Computed values

Within PBEsol on r2SCAN+rVV10 geometries, a shorted capacitor of polar (Pca21) Hf0.5Zr0.5O2 (001) between Ta-ended TaN(111) electrodes (8 cation planes thick, ordered alloy, rock-salt TaN strained to fit the film, abrupt single-domain model, polarization counted from cubic fluorite, with 1/2 F added for each outermost cation at its top interface, polarized away from the top interface) (remark: the same calculation in HSE06 missed its lab check; an electrode reconstructed) is found to have an n-type SBH (polarization away from the interface) of 1.12 eV, a φ_Bn at the interface where P points from the film into the electrode of 1.54 eV, a hole Schottky barrier height with polarization pointing away from the interface of 2.93 eV and a hole SBH at the interface on the head side of the polarization vector of 2.52 eV.
Within PBEsol with a finer k-mesh on r2SCAN+rVV10 geometries, a shorted capacitor of polar (Pca21) Hf0.5Zr0.5O2 (001) between O-ended RuO2(100) electrodes (8 cation planes thick, ordered alloy, rutile RuO2 strained to fit the film, abrupt single-domain model, polarization counted from cubic fluorite, with 1/2 N added for each outermost cation at its top interface, polarized toward the top interface) (remark: the same calculation in HSE06 missed its lab check; sensitive to spin) is found to have an n-type SBH (polarization away from the interface) of 3.20 eV, a φ_Bn at the interface where P points from the film into the electrode of 2.91 eV, a hole Schottky barrier height with polarization pointing away from the interface of 0.90 eV and a hole SBH at the interface on the head side of the polarization vector of 1.19 eV.
Within HSE06 band edges on the r2SCAN+rVV10 line-up, tetragonal (P4mm) BaTiO₃(001) sandwiched between short-circuited Pt(001) electrodes (17 cation planes thick, ending in TiO2, fcc Pt strained to fit the film, abrupt single-domain model, with Al in place of all the outermost cations at its top interface, polarized toward the top interface) (remark: this method missed its lab check; carriers spilled into the film in r2SCAN+rVV10, so barriers and fields reflect a pinned band edge, not the interface) is found to have an n-type SBH (polarization away from the interface) of 0.73 eV, a φ_Bn at the interface where P points from the film into the electrode of 0.15 eV, a hole Schottky barrier height with polarization pointing away from the interface of 2.59 eV and a hole SBH at the interface on the head side of the polarization vector of 3.17 eV.
a shorted thin-film capacitor of wurtzite-structured Ga₀.₆₇Sc₀.₃₃N(0001) with Ti-terminated TiC(111) as top and bottom electrodes (8 cation planes thick, ordered alloy with zigzag chains of the rarer cation, rock-salt TiC strained to fit the film, single domain) was studied in RPBE on r2SCAN+rVV10 geometries (remark: the same calculation in HSE06 missed its lab check; the electrode is strained by up to 6.3%; an interface reacted; rough, as the potential in the film isn't linear), where its n-type SBH (polarization away from the interface) equals 1.07 eV, its φ_Bn at the interface where P points from the film into the electrode equals 0.60 eV, its hole Schottky barrier height with polarization pointing away from the interface equals 2.07 eV and its hole SBH at the interface on the head side of the polarization vector equals 2.54 eV.
a shorted capacitor of polar (Pca21) Hf0.5Zr0.5O2 (001) between RuAl(110) electrodes (8 cation planes thick, ordered alloy, CsCl-type RuAl strained to fit the film, abrupt single-domain model, polarization counted from cubic fluorite, with 1/2 O removed for each outermost cation at its top interface, polarized toward the top interface) was studied in PBEsol with a finer k-mesh on r2SCAN+rVV10 geometries (remark: the same calculation in HSE06 missed its lab check), where its n-type SBH (polarization away from the interface) equals 1.42 eV, its φ_Bn at the interface where P points from the film into the electrode equals 1.41 eV, its hole Schottky barrier height with polarization pointing away from the interface equals 2.63 eV and its hole SBH at the interface on the head side of the polarization vector equals 2.65 eV.
Within PBEsol on r2SCAN+rVV10 geometries, a capacitor stack at 0 V (film: wurtzite Al₀.₈₆B₀.₁₄N (0001), both electrodes: Ru (0001)) (8 cation planes thick, ordered alloy with zigzag chains of the rarer cation, hcp Ru strained to fit the film, single domain) (remark: the same calculation in HSE06 missed its lab check; an interface reacted) is found to have an n-type SBH (polarization away from the interface) of 2.45 eV, a φ_Bn at the interface where P points from the film into the electrode of 3.08 eV, a hole Schottky barrier height with polarization pointing away from the interface of 2.04 eV and a hole SBH at the interface on the head side of the polarization vector of 1.41 eV.
the short-circuited Pt/o-Hf₀.₅Zr₀.₅O₂/Pt heterostructure (polar Pca2_1 phase, all layers (111)-oriented) (6 cation planes thick, ordered alloy, fcc Pt strained to fit the film, abrupt single-domain model, polarization counted from cubic fluorite, with 1 O removed for each outermost cation at its top interface, polarized away from the top interface) was studied in PBEsol with a finer k-mesh on r2SCAN+rVV10 geometries (remark: the same calculation in HSE06 missed its lab check), where its n-type SBH (polarization away from the interface) equals 1.42 eV, its φ_Bn at the interface where P points from the film into the electrode equals 2.08 eV, its hole Schottky barrier height with polarization pointing away from the interface equals 2.63 eV and its hole SBH at the interface on the head side of the polarization vector equals 1.97 eV.
the short-circuited Ir/o-Hf₀.₅Zr₀.₅O₂/Ir heterostructure (polar Pca2_1 phase, all layers (001)-oriented) (8 cation planes thick, ordered alloy, fcc Ir strained to fit the film, abrupt single-domain model, polarization counted from cubic fluorite) was studied in TASK on r2SCAN+rVV10 geometries (remark: the same calculation in HSE06 missed its lab check; the electrode is strained by up to 7.4%; an electrode reconstructed), where its n-type SBH (polarization away from the interface) equals 2.56 eV, its φ_Bn at the interface where P points from the film into the electrode equals 3.45 eV, its hole Schottky barrier height with polarization pointing away from the interface equals 2.78 eV and its hole SBH at the interface on the head side of the polarization vector equals 1.89 eV.